VS2 in P-3m1, #164; r2SCAN+rVV10; M_tot (monolayer): 1 μB per formula unit; monolayer thickness between outermost atomic centers: 2.85 Å; strain ε of the layer when freed from the bulk: -0.3 %; center-to-center distance between adjacent layers in the bulk: 5.75 Å; shortest interlayer contact: 3.46 Å
La2NiRuO6 in P21/c, (111) surface, ending in 4 O over O, from the bulk band edges; r2SCAN meta-GGA; EA: 4.28 eV
bonshtedtite (Na3Fe(CO3)(PO4)), (100) slab, O-terminated, with O and NaFeO2 beneath, from the bulk band edges; HSE06 hybrid DFT; valence band maximum below the vacuum level: 5.24 eV
Cu2InGaTe2Se2 in C2, #5, fluorine atom occupying a tellurium lattice site, in the growth limit that most favours this defect; r2SCAN+rVV10 with HSE06 band edges; defect formation energy of the +1 charge state for EF at the valence band edge: 1.19 eV; defect formation energy of the -1 charge state for EF at the valence band edge: 1.94 eV
Ba3AgUS6 (11-20) in R-3c, #167, terminated by 2 Ba, with 2 S beneath; r2SCAN+rVV10; surface energy γ: 0.66 J/m²
NaLi3BaB6O12 (10-11) in R-3, #148, O-terminated, with Li, B, O, O and 2 O beneath, from the bulk band edges; HSE06 hybrid DFT; valence band maximum below the vacuum level: 7.83 eV
ordered In0.75Al0.25As (210) in P-43m, #215, As-terminated, with 2 In beneath, from the bulk band edges; r2SCAN+rVV10; valence band maximum below the vacuum level: 4.79 eV
Zr3Al2 in P42/mnm, (101) surface, ending in Al over Zr; r2SCAN meta-GGA; mean in-plane tensile surface stress: 1.4 N/m
Ti2Pt2GaSb (101) in I-42d, #122, TiSb-terminated, with Pt and TiGa beneath, from the bulk band edges; r2SCAN meta-GGA; valence band maximum below the vacuum level: 4.55 eV
Ca3La2Si4 (100) in P2_1/c, #14, Si-terminated, with La beneath, from the bulk band edges; r2SCAN meta-GGA; EA: 4.25 eV
MnGe2Se4 in R-3m, #166; r2SCAN+rVV10; energy cost of exfoliation per unit area (ΔE_exf): 21.1 meV/Å²; E_exf per atom: 36 meV atom⁻¹; monolayer density of states at the Fermi level: 0.24 per eV per atom; work function W of the 2D sheet: 5.18 eV; monolayer thickness between outermost atomic centers: 9.70 Å
CuGaTe2 (10-11) in R3m, #160, terminated by a half-occupied layer of Te, with Cu beneath; r2SCAN+rVV10; work function φ: 5.23 eV
GdHIF in R-3m, #166; r2SCAN+rVV10; energy cost of exfoliation per unit area (ΔE_exf): 15.5 meV/Å²; E_exf per atom: 26 meV atom⁻¹; monolayer ionization potential: 6.44 eV; χ (monolayer): 3.67 eV
Cu2ZrIn0.25Al0.75 in Fm-3m, #225, disordered solid solution; r2SCAN meta-GGA; mean atomic volume: 15.3 Å^3/atom
HgBeSe2 in I-42d, #122, aluminum atom occupying a beryllium lattice site, in the growth limit that most favours this defect; r2SCAN with HSE06 band edges; defect formation energy of the +1 charge state for EF at the valence band edge: -0.99 eV; defect formation energy of the 0 charge state for EF at the valence band edge: 0.86 eV
double perovskite La2MgPtO6 (111), O-terminated, with 3 O beneath, from the bulk band edges; r2SCAN meta-GGA; valence band maximum below the vacuum level: 5.51 eV